First-principles data

Calculations on a free-standing (100) film of 6 cation layers cut from antipolar orthorhombic (Pbca) HfO2 (indexed on a 10.0 × 5.2 × 5.0 Å cell, with 1 HF taken up on each face per 26 Å² cell) with r²SCAN+rVV10 (remark: not checked against measurements) yield a surface stress along the cell's 5.04 Å edge (positive if tensile) of -2.88 N/m, a surface stress perpendicular to the cell's 5.04 Å edge (positive if tensile) of 0.16 N/m and a magnitude of the shear surface stress along the cell's 5.04 Å edge of 0.01 N/m. With r²SCAN+rVV10, we obtain for a free-standing (100) slab of polar orthorhombic (Pca21) Hf0.5Zr0.5O2 with 7 cation layers (polar axis c, Hf and Zr in alternate planes, bare) (remark: not checked against measurements) a surface stress along the cell's 5.04 Å edge (positive if tensile) of 1.14 N/m, a surface stress perpendicular to the cell's 5.04 Å edge (positive if tensile) of 0.98 N/m and a magnitude of the shear surface stress along the cell's 5.04 Å edge of 0.21 N/m.